{"compound": "Ag2ZnZrSe4", "space_group": "Fmm2", "method": "PET-OMat-S (machine-learned potential)", "atomic volume [Å^3/atom]": 27}
{"compound": "CrRu3", "space_group": "P6_3/mmc", "system": "(0001) surface plane, slab thickness = 6.3 Å", "method": "LDA+SOC", "DOS within ~0.2 eV of EF [states/eV per atom]": 1.187, "maximum local spin moment [μB]": 0.731, "maximum absolute site-resolved orbital moment m_orb [μB]": 0.013}